DFT results

Bi3Sb2Te2 (No. 12) / r²SCAN+rVV10 / dNN(Sb–Sb) 2.88 Å / distance between the nearest bismuth and antimony atoms 2.99 Å / distance between the nearest bismuth and tellurium atoms 3.06 Å
CaPt4B (P6/mmm) / r²SCAN / distance between the nearest platinum and boron atoms 2.17 Å / dNN(Pt–Pt) 2.73 Å / distance between the nearest calcium and platinum atoms 3.11 Å
Ra2MgNpO6 (Fm-3m) / r²SCAN / distance between the nearest neptunium and oxygen atoms 2.08 Å / distance between the nearest magnesium and oxygen atoms 2.16 Å / distance between the nearest radium and oxygen atoms 3.00 Å
Na2HgAuBr6 (No. 1) / r²SCAN+rVV10 / distance between the nearest mercury and bromine atoms 2.51 Å / distance between the nearest gold and bromine atoms 2.57 Å / distance between the nearest sodium and bromine atoms 2.87 Å
Rh3Si (Pnma) / r²SCAN / distance between the nearest rhodium and silicon atoms 2.39 Å
Nb3Ir2Se10 (No. 2) / r²SCAN+rVV10 / distance between the nearest niobium and selenium atoms 2.48 Å / distance between the nearest iridium and selenium atoms 2.50 Å
BaAgP (No. 109) / r²SCAN+rVV10 / distance between the nearest silver and phosphorus atoms 2.57 Å / distance between the nearest barium and silver atoms 3.39 Å
MgPuO4 (P21/c) / r²SCAN / distance between the nearest plutonium and oxygen atoms 1.90 Å / distance between the nearest magnesium and oxygen atoms 2.00 Å
Sr2PaN3 (No. 70) / r²SCAN / distance between the nearest protactinium and nitrogen atoms 2.33 Å / distance between the nearest strontium and nitrogen atoms 2.58 Å
La5Pd5Cu2 (No. 12) / r²SCAN / distance between the nearest palladium and copper atoms 2.56 Å / dNN(Pd–Pd) 2.85 Å / distance between the nearest lanthanum and palladium atoms 2.98 Å / distance between the nearest lanthanum and copper atoms 3.05 Å
MgCr2Ir3 (No. 123) / r²SCAN / distance between the nearest chromium and iridium atoms 2.59 Å / distance between the nearest magnesium and iridium atoms 2.77 Å
CrMnGaC (No. 164) / r²SCAN / distance between the nearest chromium and carbon atoms 1.99 Å / distance between the nearest manganese and carbon atoms 2.00 Å / distance between the nearest manganese and gallium atoms 2.63 Å
HfFeIrSn (No. 216) / r²SCAN / distance between the nearest iron and tin atoms 2.77 Å / distance between the nearest hafnium and iron atoms 2.77 Å / distance between the nearest hafnium and iridium atoms 2.77 Å
Ba3AsAt2 (No. 12) / r²SCAN+rVV10 / distance between the nearest barium and arsenic atoms 3.24 Å / distance between the nearest barium and astatine atoms 3.52 Å
YMg2Ni2 (I4/mmm) / r²SCAN / dNN(Ni–Ni) 2.24 Å / distance between the nearest magnesium and nickel atoms 2.64 Å / distance between the nearest yttrium and nickel atoms 3.04 Å
LuNi2SiH (No. 63) / r²SCAN / distance between the nearest nickel and hydrogen atoms 1.67 Å / distance between the nearest nickel and silicon atoms 2.31 Å / distance between the nearest lutetium and hydrogen atoms 2.54 Å